formula & space group & system & method & result \\
\hline
Pt2NiCu5 & Pbam, no. 55 & neutral Vac_Cu (site 2 of 3), supercell of 32 atoms & r²SCAN+rVV10 & DOS near EF (about ±0.4 eV) 0.732 states/eV per atom \\
Ti2GeN & R-3m & (11-20) surface, 6.0 Å film & DFT-r2SCAN & average nearest-neighbor distance ⟨dNN⟩ 2.179 Å; slab thickness d between the centres of the outermost atoms 4.665 Å; min. internuclear distance 1.988 Å \\
Cs2LuAgF6 & Fm-3m & (110) surface, 12.9 Å film & DFT-HSE06 & calculated bandgap 4.42 eV \\
CsMg4Bi3 & P4/mmm & neutral O interstitial, 32-atom cell & DFT-r2SCAN & maximum host-atom displacement Δr_max 0.816 Å \\
(010)-oriented Ba2NiB2O6 surface & C2/m, no. 12 & 7.9 Å thick film & DFT-r2SCAN & average nearest-neighbor distance ⟨dNN⟩ 1.648 Å; slab thickness d between the centres of the outermost atoms 7.673 Å; min. internuclear distance 1.343 Å \\
Ba2PdCuN & P4/mmm & Cl substituting for N, 1 in 6 & r²SCAN+SOC & DOS near EF (about ±0.4 eV) 0.265 states/eV per atom \\
Ac2GeI2 & R-3m, no. 166 & Sn_Ge, 1 of 7 replaced & rev-vdW-DF2 & substitutional energy 0.34 eV \\
HgZn2Te3 & I-4m2, no. 119 & - & DFT-PBEsol & CBM effective mass 0.04 mₑ \\
Hf2Zr2MoC5 & R3m, no. 160 & - & DFT-PBEsol & DOS near EF (about ±0.4 eV) 0.243 states/eV per atom \\
rhombohedral In2O3 & - & Re_In, 1 of 16 replaced & r²SCAN+D3(BJ)-ATM & substitutional energy 2.55 eV \\
Ra2Mg2SbPH2 & Pm, no. 6 & - & DFT-HSE06 & calculated bandgap 2.19 eV \\
Ti2NbWCu2 & P4mm & - & DFT-r2SCAN & DOS near EF (about ±0.4 eV) 0.727 states/eV per atom; isotropic shear modulus μ (Hill approximation) 53.64 GPa; E_VRH 145.5 GPa; TiWCu–TiNbCu mixing energy (P4/nmm endmembers as reference) 6.589 meV per atom; Poisson's ratio from the Hill-averaged bulk and shear moduli 0.356; longitudinal sound velocity vl (polycrystalline) 5.107 km/s \\